DFT results

gas-phase dissociative electron attachment e⁻ + Mg(SiMe3)Cl → Mg(SiMe3) + Cl⁻ by B2GP-PLYP-D3(BJ)//ωB97X-D3(BJ) (remark: not checked against measurements) => thermodynamic threshold energy at 0 K 1.31 eV
slab model of the orthorhombic Pca21 HfO$_2$ (011) surface (free-standing, 8 cation layers), polar axis c, with 3 HCl taken up on each face per 37 Å² cell by one-shot HSE06 on r2SCAN+rVV10 orbitals and geometries (remark: not checked against measurements; the bare film is only metastable; it may have no barrier to the lower form; some molecules are loosely bound and turn easily; sensitive to the arrangement of H; only metastable) => ionisation energy minus that of the adsorbate-free film (taken from the bulk valence band edge, mean of both sides) 1.71 eV